First-principles data

Ir2CoGe4, thin (110)-oriented layer, about 10 Å thick (on the ordered crystal's own axes), with Si for the outermost Ge by HSEsol => WF 4.93 eV
hexagonal ditantalum nitride(10-11) (P-31m, No. 162), 6.7 Å film by HSE06 => WF 3.58 eV
Mg5Y, thin (101)-oriented layer, about 13 Å thick ({301} on the underlying tetragonal axes), with Cd for the outermost Mg by HSE06 => WF 3.70 eV
LaFeSi2(100) (Cmcm, No. 63), 6.2 Å film by GGA-PBEsol => WF 3.62 eV
Ti2MoCu(110) (P4/mmm, No. 123), 8.9 Å film by r²SCAN+SOC => WF 4.46 eV
Mn2Ge(10-10) (P63/mmc, No. 194), 14.2 Å film by r²SCAN (remark: doubtful) => WF 4.30 eV
CoNiAs(110) (F-43m, No. 216), 9.5 Å film by HSE03 => WF 4.83 eV
copper carbodiimide (CuCN2) (Cmcm, No. 63), (100)-oriented surface, 7.4 Å film by GGA-PBEsol => WF 5.48 eV
Zr2NiAsP(11-20) (P63/mmc, No. 194), 5.7 Å film by BEEF-vdW => WF 4.34 eV
Mg5Zn(10-10) (R32, No. 155), 6.2 Å film by HISS => WF 3.43 eV
Y5RuAg4(101) (P4/mmm, No. 123), 10.3 Å film by HSE06 => WF 3.41 eV
CaPt2GaSn(100) (P4/nmm, No. 129), 8.5 Å film by r²SCAN => WF 3.97 eV
Ir4Rh5Ni(110) (P4/mmm, No. 123), 5.7 Å film by HSE06 (remark: doubtful) => WF 5.04 eV
Mg6La2Ge3, thin (10-10)-oriented layer, about 7 Å thick (on the ordered crystal's own axes), with Sn for the outermost Ge by HSE06 (remark: doubtful: this k-mesh is coarse for a metal) => WF 3.88 eV
ordered Mg0.5Zn0.5Sc(110) (Fm-3m, No. 225), 9.7 Å film by BLYP => WF 2.74 eV
Ti3RhPt2(101) (P4/mmm, No. 123), 10.9 Å film by HSE06 => WF 4.32 eV